ωB97X-D3(BJ) run on gaseous Cr(CO)4(PMe3), name: tetracarbonyl(trimethylphosphine)chromium finished: distance from the Cr centre to the nearest ligand C atom = 1.824 angstrom, longest centre–ligand distance r_max(Cr–C) = 1.893 angstrom, Cr–P separation = 2.324 angstrom, minimum C-Cr-C angle = 90 degrees, largest ∠C–Cr–C = 179 degrees, smallest C–Cr–P bond angle = 90 degrees
ωB97X-D3(BJ) run on gaseous CrCp(OH)⁻, sextet, anion of: (cyclopentadienyl)(hydroxo)chromium finished: distance from the Cr centre to the nearest ligand C atom = 2.416 angstrom, longest centre–ligand distance r_max(Cr–C) = 2.740 angstrom, Cr–O separation = 1.947 angstrom, ∠Cp–Cr–O = 141 degrees